{"formula": "ReMoW₂S₈", "sg": "No. 44", "case": "neutral Mo-on-W antisite, 24-atom cell, from the pure elements", "xc": "rVV10", "energy of formation [eV]": -0.24}
{"formula": "Al₅InN₅P", "sg": "No. 8", "case": "neutral N vacancy (site 2 of 5), 36-atom cell, from the pure elements", "xc": "PET-OMat-S (machine-learned potential)", "energy of formation [eV]": 4.01}
{"formula": "CuNiZr₄", "sg": "No. 124", "case": "neutral Cu vacancy, 24-atom cell, from the pure elements", "xc": "DFT (LDA)", "remark": "doubtful: it includes the strain energy of another functional's geometry", "energy of formation [eV]": 1.46}
{"formula": "NaGeP", "sg": "P3m1", "case": "neutral Ge-on-P antisite, 72-atom cell, from the pure elements", "xc": "DFT-PBEsol", "energy of formation [eV]": 1.16}
{"formula": "Cd₃LiCsO₄", "sg": "No. 8", "case": "neutral Cd vacancy (site 1 of 3), 27-atom cell, from the pure elements", "xc": "DFT-PBEsol", "energy of formation [eV]": 4.53}
{"formula": "Pd2AgZn", "sg": "P4/mmm", "case": "neutral Ag vacancy, 32-atom cell, from the pure elements", "xc": "DFT-HSE06", "remark": "doubtful: it includes the strain energy of another functional's geometry", "energy of formation [eV]": 1.38}
{"formula": "Sr2PdIn2Sn4", "sg": "I4/mmm", "case": "neutral In-on-Sn antisite, 36-atom cell, from the pure elements", "xc": "DFT-r2SCAN", "energy of formation [eV]": -0.22}
{"formula": "RhLaC₂", "sg": "No. 76", "case": "neutral native Rh interstitial, 32-atom cell, from the pure elements", "xc": "r2SCAN+rVV10+SOC", "remark": "doubtful: it includes the strain energy of another functional's geometry", "energy of formation [eV]": 1.58}
{"formula": "Na₂K", "sg": "No. 194", "case": "neutral Na-on-K antisite, 36-atom cell, K-rich", "xc": "BLYP", "energy of formation [eV]": 0.29}
{"formula": "SrLaGe4", "sg": "I-4m2", "case": "neutral Sr-on-La antisite, 30-atom cell, from the pure elements", "xc": "DFT-PBEsol", "energy of formation [eV]": 0.61}
{"formula": "Sc2VPt9", "sg": "P4/mmm", "case": "neutral Pt vacancy (site 2 of 4), 24-atom cell, from the pure elements", "xc": "DFT-r2SCAN", "remark": "doubtful: it includes the strain energy of another functional's geometry", "energy of formation [eV]": 1.58}
{"formula": "ordered Hf₃.₅Zr₀.₅N₃", "sg": "No. 6", "case": "neutral O interstitial defect, 28-atom cell, from the pure elements", "xc": "DFT-r2SCAN", "remark": "doubtful", "energy of formation [eV]": -5.14}
{"formula": "Sn2GeSi", "sg": "Cm", "case": "neutral Ge vacancy (next to 4 Sn), 24-atom cell, from the pure elements", "xc": "DFT-r2SCAN", "energy of formation [eV]": 1.84}
{"formula": "AlGa₆P₆As", "sg": "No. 160", "case": "neutral P-on-Ga antisite (site 5 of 6), 42-atom cell, from the pure elements", "xc": "SevenNet-0 (machine-learned potential)", "energy of formation [eV]": 1.31}
{"formula": "Ti₇CN₆", "sg": "No. 12", "case": "neutral N vacancy (site 1 of 3), 42-atom cell, from the pure elements", "xc": "DFT-HSE06", "remark": "doubtful: it includes the strain energy of another functional's geometry", "energy of formation [eV]": 2.66}
{"formula": "Pt₃Se₄", "sg": "No. 166", "case": "neutral Pt vacancy (next to 6 Se), 28-atom cell, Se-rich", "xc": "DFT-HSE06", "remark": "doubtful: it includes the strain energy of another functional's geometry", "energy of formation [eV]": 2.98}
{"formula": "TiMo3Ga2C2", "sg": "P3m1", "case": "neutral Ga vacancy (next to 6 Ga and 6 Mo), 32-atom cell, from the pure elements", "xc": "mBEEF", "remark": "doubtful: it includes the strain energy of another functional's geometry", "energy of formation [eV]": 2.13}
{"formula": "MgTa2Pd9", "sg": "P4/mmm", "case": "neutral Ta vacancy, 24-atom cell, from the pure elements", "xc": "r2SCAN+D3(BJ)", "energy of formation [eV]": 2.99}
{"formula": "ordered In₀.₂₅Ga₀.₆₂₅Al₀.₁₂₅P", "sg": "No. 156", "case": "neutral P vacancy (site 3 of 8), 48-atom cell, from the pure elements", "xc": "DFT-HSE06", "remark": "doubtful: it includes the strain energy of another functional's geometry", "energy of formation [eV]": 2.15}
{"formula": "Ga₂In₄PAs₅", "sg": "No. 6", "case": "neutral As vacancy (site 3 of 5), 24-atom cell, from the pure elements", "xc": "DFT-HSE06", "remark": "doubtful: it includes the strain energy of another functional's geometry", "energy of formation [eV]": 2.84}
{"formula": "Ca₂N", "sg": "No. 166", "case": "neutral O interstitial defect, 36-atom cell, N-rich", "xc": "DFT-r2SCAN", "energy of formation [eV]": -4.77}
{"formula": "Cd₂K₂STe₂", "sg": "No. 12", "case": "neutral O interstitial defect, 28-atom cell, from the pure elements", "xc": "SevenNet-0 (machine-learned potential)", "energy of formation [eV]": -0.53}
{"formula": "Cu₄FeLa₄BaO₁₃", "sg": "No. 83", "case": "neutral O vacancy (next to 2 Fe), 46-atom cell, from the pure elements", "xc": "r2SCAN+rVV10", "remark": "doubtful: it includes the strain energy of another functional's geometry", "energy of formation [eV]": 3.52}
{"formula": "Ti₂ZrScP₂", "sg": "No. 107", "case": "neutral native Ti interstitial, 30-atom cell, from the pure elements", "xc": "AM05", "remark": "doubtful: it includes the strain energy of another functional's geometry", "energy of formation [eV]": 4.77}
{"formula": "Cu₆La₂P₃", "sg": "No. 157", "case": "neutral native La interstitial, 33-atom cell, from the pure elements", "xc": "DFT-r2SCAN", "energy of formation [eV]": 3.60}
{"formula": "RuNb₄", "sg": "No. 2", "case": "neutral Nb vacancy (next to 12 Nb and 2 Ru), 35-atom cell, Ru-rich", "xc": "DFT-r2SCAN", "energy of formation [eV]": 3.15}
{"formula": "MnAgZn", "sg": "P4/nmm", "case": "neutral Zn vacancy, 24-atom cell, from the pure elements", "xc": "vdW-DF2", "remark": "doubtful: it includes the strain energy of another functional's geometry", "energy of formation [eV]": 3.96}
{"formula": "TaPt4", "sg": "C2/m", "case": "neutral N interstitial, 30-atom cell, Pt-rich", "xc": "DFT-HSE06", "remark": "doubtful: it includes the strain energy of another functional's geometry", "energy of formation [eV]": 0.92}
{"formula": "Pd₂MnO₆", "sg": "No. 162", "case": "neutral O vacancy, 27-atom cell, from the pure elements", "xc": "DFT-HSE06", "remark": "doubtful: it includes the strain energy of another functional's geometry", "energy of formation [eV]": 1.78}
{"formula": "KNiRhCl6", "sg": "P312", "case": "neutral Rh interstitial, 27-atom cell, from the pure elements", "xc": "TM", "remark": "doubtful: it includes the strain energy of another functional's geometry", "energy of formation [eV]": 3.25}
{"formula": "ordered Hf₀.₇₅Ti₀.₂₅O₂", "sg": "No. 215", "case": "neutral native O interstitial, 24-atom cell, from the pure elements", "xc": "DFT-r2SCAN", "remark": "doubtful: two programs disagree under PBEsol", "energy of formation [eV]": 2.26}
{"formula": "ordered Zr₀.₈₇₅Ti₀.₁₂₅N", "sg": "No. 123", "case": "neutral N vacancy (site 4 of 4), 32-atom cell, from the pure elements", "xc": "r2SCAN+SOC", "remark": "doubtful: it includes the strain energy of another functional's geometry", "energy of formation [eV]": 3.72}